Simulation summary

[r²SCAN with a full core hole] gallium zinc oxide (amorphous, 1 Ga per 5 Zn), O atom (neighbours Ga at 1.89 Å (which has 4 O), Zn at 2.00 Å (4 O), Zn at 2.03 Å (4 O), Zn at 2.11 Å (5 O)), quenched structure 3, no defects, broadening of 1 eV, energy axis shifted so the ZnO peak matches experiment (remark: such values missed their lab check; a learned potential made the glass): E_onset (O K-edge, σ = 0.25 Mb) = 532.55 eV, normalized first moment of the O K-edge XAS spectrum over 528–548 eV = 538.58 eV, O K-edge XAS peak position (1st of 2 peaks) = 534.6 eV, E_peak (O K-edge XAS, 2nd of 2 peaks) = 540.4 eV